Benchmark for SnP2O3Cl8 (P-1)

### Density
| source | value | notes |
|---|---|---|
| r2SCAN+rVV10 | 2.63 g/cm³ | calculated |
| lab | 2.52 g/cm³ | single crystal, X-ray density, X-ray diffraction |